Within r2SCAN-D4/SMD//B3LYP-D4, NH3-promoted hydrolytic Si-H bond rupture in the SiH2(GeH3)-H cluster of SiGe in water (plus 3 explicit H2O, etchant conc. 1 M, proceeding associatively) (remark: this method missed its lab check) is found to have a ΔG‡ at 25 °C (maximum rise in G from the reactants or any prior minimum) of 78.2 kJ mol⁻¹ and a log10 k (Eyring, per bond, k in s⁻¹, 25 °C, 1 M etchant) of -0.9.
Within ωB97M-V/SMD//B3LYP-D4, Si–Si bond scission in Si(OH)3-Si(SiH3)2GeH3 (SiGe cluster model) by aqueous F⁻ (plus 3 explicit H2O, etchant conc. 1 M, proceeding associatively) (remark: this method missed its lab check) is found to have a ΔG‡ at 25 °C (maximum rise in G from the reactants or any prior minimum) of 36.5 kJ mol⁻¹, a log10 k (Eyring, per bond, k in s⁻¹, 25 °C, 1 M etchant) of 6.4 and a decimal logarithm of the second-order Eyring rate coefficient per bond in dm³ mol⁻¹ s⁻¹ at 25 °C and infinite dilution of 6.4.